Simulation summary

We ran HSE06 on r²SCAN+rVV10 geometries on polar orthorhombic (Pca21) ZrO2 with Ca on 3.12% of the cation sites and compensating vacancies on 1.56% of the O sites ((111) film at 0% biaxial strain, one quasi-random Zr31CaO63 cell, lowest unconstrained path found for polarization reversal in 32 formula units) and found that its computed band gap (at the transition state) is 5.45 eV.